Q: What does r2SCAN+rVV10 give for KInO (space group R3m)?
A: The formation energy is -1.2 eV per atom.

Q: What does r2SCAN give for K$_{3}$AlO$_{3}$ (space group C2/m)?
A: The formation energy is -2.2 eV per atom.

Q: What does r2SCAN give for Bi2O3 (space group P-3m1)?
A: The formation energy is -1.2 eV per atom.
In the lab, Bi2O3 (P21/c) shows a formation enthalpy of -578 kJ/mol (298 K).

Q: What does r2SCAN give for Ni$_{2}$AlSi (space group P6$_{3}$/mmc)?
A: The formation energy is -0.6 eV per atom.

Task: estimate the r2SCAN+rVV10 result for Sc$_{2}$RhBr$_{2}$ (space group I4/mmm).
Answer: formation energy -1.3 eV per atom

Task: estimate the r2SCAN result for Mg2Ir3Ge (space group P4/mmm).
Answer: formation energy -0.4 eV per atom

Task: estimate the r2SCAN result for AlGeVO6 (space group C2).
Answer: formation energy -2.4 eV per atom

Q: What does r2SCAN give for Ba$_{3}$In$_{2}$N$_{4}$ (space group C2/c)?
A: The formation energy is -0.4 eV per atom.

Task: estimate the r2SCAN result for ScNi$_{2}$P$_{2}$ (space group I4/mmm).
Answer: formation energy -1.0 eV per atom

Q: What does r2SCAN give for antiperovskite Rb3AuO (space group Pm-3m)?
A: The formation energy is -0.8 eV per atom.

Q: What does r2SCAN+rVV10 give for AgBiCdSe3 (space group Imm2)?
A: The formation energy is -0.4 eV per atom.

Task: estimate the r2SCAN result for LaRhAs (space group I4$_{1}$md).
Answer: formation energy -1.3 eV per atom

Task: estimate the r2SCAN result for HfCu$_{4}$Be (space group R3m).
Answer: formation energy -0.2 eV per atom

Task: estimate the r2SCAN result for PbGeS$_{3}$ (space group P2$_{1}$/c).
Answer: formation energy -0.5 eV per atom

Q: What does r2SCAN give for Co2B (space group I4/mcm)?
A: The formation energy is -0.2 eV per atom.

Task: estimate the rev-vdW-DF2 result for TaI2ClF6 (space group C2/c).
Answer: formation energy -2.2 eV per atom